Compound	Symmetry	System	Method	Remark	Surface energy [J/m2]
TiRu₆Si₅	Cmmm	(132) facet	r²SCAN	-	1.87
Zr₂Te	P-62m	(21-30) facet	r²SCAN	-	0.99
Lu₄Nb₅Mo₃Ga₆C₆	Cm	(110) facet	PBEsol	-	2.14
TlS	Fm-3m	(210) facet	r²SCAN	perhaps lowered by a distortion	0.18